DFT results

compound, space group, system, functional, remark, result
IGZO, "P2/m, monoclinic", "O_i, cation-ordered cell, M = 1 μB at charge -1, M = 0 μB at charge -2", r2SCAN + one-dimensional multiphonon theory with HSE06 coupling, "one charge is never the lowest (negative U); such values missed their lab check badly, and real capture can be far faster", "direct nonradiative multiphonon electron capture cross section at T = 300 K, initial charge state -1 1.7e-19 cm²"
4H-SiC, P63mc, "As on Si's site, 4H polytype, quasi-cubic (k) Si site, charge +1, no free-carrier scattering, 1e20 defects/cm³, averaged over directions", HSE06 (partly with r2SCAN force constants) + T-matrix and Boltzmann transport, the same calculation in r2SCAN missed its lab check on dopants that give free carriers; the defect's scattering is probably a little low, κL reduction at 300 K 48 %; 300 K thermal resistivity rise due to defects 2.0 m K/kW
amorphous SiOCN with 11% H (modelled as Si40O40N18C10H14), -, "reaction Si-N + HCl → Si-Cl + H-N of one molecule with one Si-N bond, mean over 3 typical bonds", r2SCAN+rVV10, "barely checked against measurements; the glass is a bond-switching model; probably about 0.2 eV too low, to judge by coupled cluster on molecules; many such bonds gave no path; at some sites the attacked bond doesn't fully break", barrier height ΔE‡ relative to the infinitely separated molecule and glass 1.41 eV; activation energy relative to the molecule's lowest-energy state next to the bond 1.44 eV
atomic O adsorbed on α-cristobalite SiO2(101) with 2.4 OSiMe3 and 2.4 OH per nm², -, coverage of 0.61 × 10¹⁴ cm⁻², RPBE-D3//r2SCAN+rVV10, "not checked against measurements; distant slab atoms move, so it may depend on the cell's size; one of several forms of this termination; at best metastable, as a reacted form is lower in r2SCAN+rVV10; a bond of the surface opens", adsorption energy (negative if bound) -1.59 eV; ΔE_ads relative to ½ O2(g) 1.31 eV
"H-transfer step from adsorbed MoHOCl3 to the Mo(110) surface, MoHOCl3* → MoOCl3* + H*", -, -, RPBE//rev-vdW-DF2, "only an estimate, as no saddle converged", Ea from the adsorbed reactant 0.41 eV
"H-transfer step from adsorbed CH3CHC(C)O to the Ru(10-15) surface, CH3CHC(C)O* → CH2CHC(C)O* + H*", -, -, harmonic transition-state theory on optB88-vdW//rev-vdW-DF2, the same calculation in rev-vdW-DF2 missed its lab check on barriers, "log10 of the forward rate coefficient in s⁻¹ at 200 °C 8.3; log10 of the forward rate coefficient in s⁻¹ at 300 °C 9.1; log10 of the forward rate coefficient in s⁻¹ at 400 °C 9.6; 300 °C reverse rate constant per site at unit coverages, log10(k/s⁻¹) 6.5"
SiON wet-etch step in which HF cleaves the Si-N bond of the model cluster Si(NHSiH3)(OSiH3)(OH)-NHSiH3 in water, -, "1 M etchant, 3 more waters treated explicitly, associative channel, distinct from the lowest-lying path found", ωB97M-V/SMD//B3LYP-D4, this method missed its lab check; ωB97M-V's Si-N barriers are far below those from measured etch rates, Gibbs energy of activation at 25 °C taken as the largest increase from the reactants or any preceding minimum 52.9 kJ mol⁻¹
a-In–Ga–Zn–O with cation ratio In:Ga:Zn = 1:1:2, -, "O atom (neighbours Zn at 1.89 Å (which has 3 O), Zn at 1.95 Å (4 O), In at 2.14 Å (5 O); 3.33 Å from the defect) at an O vacancy (charge +1; the missing O was bonded to 1 In, 1 Ga and 2 Zn; nearest metals Zn at 1.8 Å, Zn at 2.1 Å, In at 2.1 Å, Ga at 2.4 Å and Zn at 3.5 Å)", DFT (r2SCAN), not checked against measurements; a learned potential made the glass; it may ionize in a larger cell; this form is never the stable one in HSE06, A_iso(¹⁷O) -43.0 MHz; principal ¹⁷O hyperfine coupling constant of smallest magnitude -33.5 MHz; ¹⁷O HFC tensor principal value of intermediate magnitude -33.9 MHz; largest-magnitude ¹⁷O A-tensor principal component -61.7 MHz
gaseous HfCl2(OMe)2, -, name: dichlorodimethoxohafnium, ωB97M-V without VV10//ωB97X-D3(BJ), not checked against measurements, static electronic polarizability (αxx + αyy + αzz)/3 15.3 Å3
polar orthorhombic (Pca21) HfO2 with Ba on 3.12% of the cation sites and compensating vacancies on 1.56% of the O sites, -, "(111) film at -2% biaxial strain, one quasi-random Hf31BaO63 cell, uniform polarization reversal through the tetragonal structure", r2SCAN+rVV10, "not checked against measurements; the tetragonal structure is no minimum here, so the path may pass by others", "polarization switching barrier 85.7 meV per formula unit; relative energy of the reversed state (initial state = 0, dopants not redistributed) 75.2 meV per formula unit; spontaneous polarisation along c, taken as half the switched charge 52.5 μC cm⁻²; out-of-plane spontaneous polarization 31.3 μC cm⁻²"
an isolated pair of neutral Kr and Ir atoms, -, "lowest electronic state found, relative to the separate atoms", scalar-relativistic ωB97M-V, "not checked against measurements; lacks spin-orbit coupling, which matters here", pair potential V(r) at r = 1.8 Å 6.122 eV; pair potential V(r) at r = 2 Å 2.180 eV; pair potential V(r) at r = 2.2 Å 0.825 eV; pair potential V(r) at r = 2.4 Å 0.521 eV; pair potential V(r) at r = 2.6 Å 0.274 eV; pair potential V(r) at r = 2.8 Å 0.135 eV
clean Cu(111), -, surface Cu atom (bonded to 9 Cu; level with the surface's top heavy atom; one of 16 alike), RPBE ΔSCF on r2SCAN+rVV10 geometries, -, Cu 2p3/2 core-level binding energy relative to EF (calibrated against one experimental peak) 932.50 eV; XPS chemical shift of Cu 2p3/2 from the substrate component -0.31 eV